At the r2SCAN level, tetragonal Ni$_{15}$RhGe$_4$ (nickel rhodium germanide) in P4/mmm (remark: the magnetic order is undecided) shows a largest atom-resolved magnetic moment of 0.97 Bohr magnetons, a magnetisation μ$_{0M}$ of 0.27 T, a magnitude of the spin polarisation P at the Fermi energy of 59 % and an energy gain of the FM state over the most stable alternative spin configuration of 1 meV per magnetic atom.